DFT results

r²SCAN+rVV10 run on α-cristobalite SiO₂(101) with 4.9 single Si-OH groups per nm², etch step (*CH2)(*O)2SiF + HCl(g) → (*O)2SiClF + *CH3 (HCl breaking the Si-C back bond; CH2 in place of one of the site's O neighbours), 1.63 nm² supercell finished: Bader charge of the reacting Si atom in the activated complex = 3.27 e, Bader charge of the reacting C atom in the activated complex = -1.23 e, Bader charge of the reacting Cl atom in the activated complex = -0.70 e, Bader charge of the reacting H atom in the activated complex = 0.18 e
r²SCAN+rVV10 run on a-Si₃N₄ slab terminated by NH₂ (4.3 nm⁻²) and NH (4.3 nm⁻²), reaction [C2H2N3]* + MoCl5 → Cl* + [C2H2N3]MoCl4 at a full inhibitor layer of 1,2,4-triazole (bound by triazole + NH2* → C2H2N3* + NH3; 3.4 per nm²), less one molecule per cell,, surface cell area 1.16 nm² (remark: one patch of a glass that a learned potential made; the slab has a lower form) finished: qB(reacting Si, TS) from Bader charge analysis = 3.09 e, qB(reacting N, TS) from Bader charge analysis = -0.80 e, qB(reacting Mo, TS) from Bader charge analysis = 2.13 e, qB(reacting Cl, TS) from Bader charge analysis = -0.68 e
r²SCAN+rVV10 run on bare 4H-SiC(11-20), etch step CH3F(g) → CH3 (on 1 Si) + F (on 1 Si) (CH3F breaking its C-F bond), 1.07 nm² supercell finished: Bader charge of the reacting Si atom in the activated complex = 3.03 e, Bader charge of the reacting C atom in the activated complex = 0.08 e, Bader charge of the reacting F atom in the activated complex = -0.79 e